DFT (PBEsol) gives wz-AlN with Sc on 33.3% of all cation sites, added plane by plane to adjacent (0001) layers (relaxed lattice, Al₃₂Sc₁₆N₄₈ simulation cell) (remark: the same calculation in HSE06 missed its lab check) a calculated VBM–CBM gap (counting any defect levels) of 3.10 eV.

LAK on r²SCAN geometries predicts that an In atom (bonded to 6 O at 2.09 to 2.54 Å) in amorphous oxide with a metal composition of In:Ga:Zn = 3:1:1 (defect-free quenched configuration #3) (remark: such values missed their lab check, which had only other elements; a learned potential made the glass) has a ¹¹⁵In NMR quadrupolar coupling parameter C_Q of -224 MHz.

r²SCAN+rVV10 gives (0001)-oriented wurtzite Al₀.₆₇Sc₀.₃₃N between shorted (111)-oriented aluminum electrodes (8 cation planes thick, ordered alloy with zigzag chains of the rarer cation, fcc Al strained to fit the film, abrupt single-domain model, with 1/3 O added for each outermost cation at its top interface, polarized toward the top interface, at the interface that the polarization points toward) (remark: not checked against measurements; an electrode reconstructed) an areal density of O(film)–Al(electrode) contacts of 10.9 per nm², a shortest contact distance between film O and electrode Al atoms of 1.94 angstrom, an average O(film)–Al(electrode) contact distance of 1.94 angstrom, a number of film–electrode Al–Al contacts per unit area of 3.6 per nm², a closest-contact distance d_min from film-side Al to electrode-side Al of 2.74 angstrom and a mean contact length d_mean between the film's aluminum and the electrode's aluminum of 2.74 angstrom.

DFT (PBEsol) gives layered hexagonal (held flat) GaN with Ca on 25% of the cation sites and Hf on 25% of the cation sites (stress-free, one quasi-random Ga24Ca12Hf12N48 cell) (remark: not checked against measurements) a cell parameter a of 3.603 angstrom and a lattice constant c of 4.652 angstrom.

PBE0-D3(BJ)//ωB97X-D3(BJ) gives gas-phase formation of the bare Zn⁺ ion via e⁻ + Zn(OSiH₃) → Zn⁺ + SiH₃O + 2e⁻ (remark: not checked against measurements) a thermochemical onset at 0 K of 11.29 eV.

r²SCAN+rVV10 predicts that the reaction MoCl5 → MoCl4* + Cl* at a full inhibitor layer of acetic acid (bound by AcOH → C2H3O2* + ½ H2; 7.6 per nm²) on bare (0001) face of ruthenium (1.57 nm² periodic slab model) (remark: the inhibitors move aside, over an unknown barrier) has a Bader charge of the reacting Ru atom at the transition state of 0.12 e, a Bader charge of the reacting Mo atom at the transition state of 1.82 e and a Bader charge of the reacting Cl atom at the transition state of -0.65 e.

r²SCAN+rVV10 predicts that the reaction [CHO2]* + Hf(NMe2)4 → NMe2* + [CHO2]Hf(NMe2)3 (Hf(NMe2)4 = tetrakis(dimethylamido)hafnium) at a full inhibitor layer of HCOOH (bound by HCOOH + NH2* → CHO2* + NH3; 4.3 per nm²), less one molecule per cell, on amorphous Si3N4 with 4.3 NH2 and 4.3 NH per nm² (1.16 nm² cell) (remark: an unconfirmed saddle; one patch of a glass that a learned potential made; the slab has a lower form) has a TS bond length of the reacting Hf–O pair of 2.90 angstrom, a TS bond length of the reacting N–Si pair of 2.46 angstrom, a TS bond length of the reacting Hf–N pair of 2.25 angstrom and a TS bond length of the reacting O–Si pair of 1.78 angstrom.

scalar-relativistic r²SCAN gives a pair of neutral H and Co atoms in vacuum (sign convention: + for a positive Co end, state: lowest found) an electric dipole moment at an internuclear distance of 0.6 Å of 1.15 D, an electric dipole moment at an internuclear distance of 0.7 Å of 1.22 D, an electric dipole moment at an internuclear distance of 0.8 Å of 1.24 D, an electric dipole moment at an internuclear distance of 0.9 Å of 1.42 D, an electric dipole moment at an internuclear distance of 1 Å of 1.79 D and an electric dipole moment at an internuclear distance of 1.1 Å of 1.93 D.

hybrid DFT (HSE06) predicts that silicon on a lattice site (Si_Ge) in diamond-cubic Ge (charge state q = 0) has a direction-independent on-site spring constant k of silicon of 12.7 eV/Å².

r²SCAN+rVV10 gives a free-standing (111) film of 5 cation layers cut from polar orthorhombic (Pca21) HfO2 (polar axis c, with 1 HCl taken up on each face per 45 Å² cell) (remark: not checked against measurements) an effective co-ordination number of cation layer 1, counting inwards from the face with positive bound polarisation charge of 6.0, an effective co-ordination number of cation layer 2, counting inwards from the face with positive bound polarisation charge of 6.6, an effective co-ordination number of cation layer 3, counting inwards from the face with positive bound polarisation charge of 6.6, an effective co-ordination number of cation layer 4, counting inwards from the face with positive bound polarisation charge of 6.5 and an effective co-ordination number of cation layer 5, counting inwards from the face with positive bound polarisation charge of 6.0.

optB88-vdW//PBE0-D3(BJ) predicts that the gas-phase reaction Al(CH3CH(CH2)CH3)2(CH2CHCH2) → AlH(CH3CH(CH2)CH3)(CH2CHCH2) + CH3C(CH2)CH3 (remark: the same calculation in ωB97M-V missed its lab check) has a reaction enthalpy Δ_rH at T = 298 K of 90.4 kJ mol⁻¹.

r²SCAN-D4//ωB97X-D3(BJ) predicts that the gas-phase dissociative ionization e⁻ + InMe2(NHtBu) → InMe(NHtBu) + CH3⁺ + 2 e⁻ (remark: not checked against measurements) has a thermochemical onset at 0 K of 12.59 eV.

DD-PBE0 gives two H sitting in one O vacancy of amorphous In-Ga-Zn oxide having In:Ga:Zn = 2:3:1 (averaged over sites) (remark: a learned potential made the glass; not checked against measurements) a vacancy-filling energy per H relative to H₂ gas, with charge 0 empty and 0 filled and the Fermi energy at the conduction-band minimum (negative if favorable) of 0.24 eV and a vacancy-filling energy per H relative to H₂ gas, with charge +2 empty and 0 filled and the Fermi energy at the conduction-band minimum (negative if favorable) of -0.36 eV.

transition-state theory on rev-vdW-DF2 with r²SCAN+rVV10's prefactor predicts that a single copper adatom on a bare TiC(100) surface (remark: the same calculation in r2SCAN+rVV10 missed its lab check on barriers) has a hopping rate per path in the easiest direction at 25 °C of 1e+08 s⁻¹, a hopping rate per path in the easiest direction at 100 °C of 5.8e+08 s⁻¹, a hopping rate per path in the easiest direction at 250 °C of 4.3e+09 s⁻¹ and a hopping rate per path in the easiest direction at 400 °C of 1.3e+10 s⁻¹.

LC-ωPBE-D3(BJ)/SMD//B3LYP-D4 gives the aqueous cleavage of the Si-Ge bond of Si(GeH3)2F-GeH3 (a cluster model of SiGe) by water (3 further explicit waters, in pure water, associative path) (remark: this method missed its lab check) a complexation free energy at 25 °C (reactant complex minus separated reactants) of 20.3 kJ mol⁻¹, a free energy of TS1 with respect to the isolated reactants at 25 °C (Si–O formation with 2 H transfers) of 68.0 kJ mol⁻¹, a Gibbs free energy of the first intermediate (adduct) relative to the separated reactants at 25 °C of 68.7 kJ mol⁻¹, a Gibbs free energy change ΔG on going from the separated reactants to the second TS (Si–Ge scission) at 25 °C of 97.8 kJ mol⁻¹, a relative free energy of the bond-cleaved second intermediate bearing a new group on its center (25 °C, sum of isolated reactants set to zero) of 83.9 kJ mol⁻¹ and a Gibbs free energy change at 25 °C from the separated reactants to the third transition state (2 H transfers) of 79.7 kJ mol⁻¹.

ωB97M-V/C-PCM//B3LYP-D4 with no outer waters gives the reaction [TiO(OH)₄]²⁻ + C₆H₆O₂ ⇌ [TiO(C₆H₄O₂)(OH)₂]²⁻ + 2 H₂O in aqueous solution (ligand, in any protonation state: catecholate) (remark: not checked against measurements, and ωB97M-V/SMD's mean absolute error on binding constants is 8.1 log units) a common logarithm of the reaction equilibrium constant at 25 °C of 14.6.